| Formula | Space group | Case | Functional | Remark | Result |
|---|---|---|---|---|---|
| diamond cubic Si | Fd-3m | Au on Si's site next to Ge on Si's site, net spin 2 μB at charge +1 and 3 μB at charge 0 | DD-r2SCAN | the spin is unsure; such values missed their lab check | emission FWHM at 0 K for electron capture in charge state +1 0.10 eV |
| rutile (titanium(IV) oxide) | - | Ru_Ti center, total magnetic moment 3 μB for q = +1 and 2 μB for q = 0, metastable configuration at q = +1 | HSE06 | depends on the cell's size; such values missed their lab check | emission FWHM at 0 K for electron capture in charge state +1 0.49 eV |
| sinoite (disilicon dinitride oxide) | - | Cu_Si center, spin magnetic moments of 2 and 1 μB in charge states -1 and -2, respectively | r2SCAN | such values missed their lab check | emission FWHM at 0 K for electron capture in charge state -1 0.54 eV; free-to-bound emission linewidth at 0 K (hole capture in charge state -2) 0.52 eV |
| 4H-SiC | P63mc | N on C's site next to O on C's site, on the hexagonal site of C and the hexagonal site of C, net spin 1 μB at charge +2 and 0 μB at charge +1, in a metastable form at charge +1 | HISS | the pair isn't bound at some charges; such values missed their lab check | emission FWHM at 0 K for electron capture in charge state +2 0.32 eV; free-to-bound emission linewidth at 0 K (hole capture in charge state +1) 0.59 eV |
| bixbyite diindium trioxide | - | Rh_In center, In site type: 6 × O at mean 2.18 Å, spin polarization 1 μB at q = +1 and 0 μB at q = 0 | HISS | the host also self-traps holes; such values missed their lab check | free-to-bound emission linewidth at 0 K (hole capture in charge state 0) 0.46 eV |
| monoclinic zirconium(IV) oxide | - | Nᵢ center, total magnetic moment 1 μB for q = 0 and 0 μB for q = -1, metastable configuration at q = 0 | DD-r2SCAN | one charge is never the lowest (negative U); such values missed their lab check | emission FWHM at 0 K for electron capture in charge state 0 0.57 eV |
| β-trisilicon tetranitride | P6₃/m, No. 176 | V_N–Hᵢ complex, at the N site with 3 Si neighbors (average distance 1.74 Å), spin moment 0 μB in the 0 charge state and 1 μB in the -1 charge state, with the 0 charge state in a metastable structure | r2SCAN | one charge is never the lowest (negative U); such values missed their lab check | free-to-bound emission linewidth at 0 K (hole capture in charge state -1) 0.53 eV |
| m-hafnium(IV) oxide | - | W_Hf–V_O complex, at the O site with 4 Hf neighbors (average distance 2.20 Å), spin moment 2 μB in the 0 charge state and 3 μB in the -1 charge state, with the -1 charge state in a metastable structure | r2SCAN | the host also self-traps holes; such values missed their lab check | free-to-bound emission linewidth at 0 K (hole capture in charge state -1) 0.45 eV |
| boron nitride | F4̄3m, No. 216 | Fe_B center, total magnetic moment 0 μB for q = +1 and 1 μB for q = 0, metastable configuration at q = 0 | r2SCAN | such values missed their lab check | emission FWHM at 0 K for electron capture in charge state +1 0.51 eV; free-to-bound emission linewidth at 0 K (hole capture in charge state 0) 0.52 eV |
| cubic zinc telluride | - | Sn_Zn center, spin magnetic moments of 0 and 1 μB in charge states +2 and +1, respectively | HISS | such values missed their lab check | emission FWHM at 0 K for electron capture in charge state +2 0.19 eV; free-to-bound emission linewidth at 0 K (hole capture in charge state +1) 0.17 eV |
| C | Fd-3m | Ge on C's site next to interstitial H, net spin 0 μB at charge +1 and 1 μB at charge 0 | HISS | it has rearranged away from the named sites; the pair isn't bound at some charges; such values missed their lab check | emission FWHM at 0 K for electron capture in charge state +1 0.70 eV; free-to-bound emission linewidth at 0 K (hole capture in charge state 0) 0.19 eV |
| α-Al2O3 | R-3c | C on Al's site next to a vacancy of O, net spin 2 μB at charge -1 and 1 μB at charge -2 | DD-r2SCAN | the same atoms are lower as another defect; it has rearranged away from the named sites; such values missed their lab check | emission FWHM at 0 K for electron capture in charge state -1 0.92 eV; free-to-bound emission linewidth at 0 K (hole capture in charge state -2) 0.89 eV |